DFT results

r2SCAN+rVV10 run on TlPrTe2 (space group R-3m) finished: energy of formation = -1.25 eV/atom
DFT-PBE run on ScPtP (space group P63mc) finished: energy of formation = -1.20 eV/atom
DFT-r2SCAN run on Ca2BiVO6 (space group No. 36) finished: energy of formation = -2.70 eV/atom
r2SCAN+U+rVV10 run on Gd2MnFeO6 (space group No. 14) finished: energy of formation = -2.90 eV/atom
DFT-r2SCAN run on YNiSi2 (space group No. 63) finished: energy of formation = -0.81 eV/atom
DFT-r2SCAN run on Fe(OH)2F (space group Cc) finished: energy of formation = -1.55 eV/atom
r2SCAN+rVV10 run on wurtzite LiCl finished: energy of formation = -2.11 eV/atom; vs observed: LiCl (cubic, Fm-3m): formation enthalpy -408 kJ/mol
r2SCAN+rVV10 run on Cs3Ag3C16Cl6 (space group No. 6) finished: energy of formation = -0.60 eV/atom
DFT-PBE run on Cs2TlI3 (space group No. 164) finished: energy of formation = -1.27 eV/atom
DFT-PBE run on double perovskite Sr2NiIrO6 (space group No. 14) finished: energy of formation = -1.64 eV/atom
r2SCAN+D4 run on WTeSe (space group R3m) finished: energy of formation = -0.32 eV/atom
DFT-r2SCAN run on LiIrH8 (space group No. 86) finished: energy of formation = -0.10 eV/atom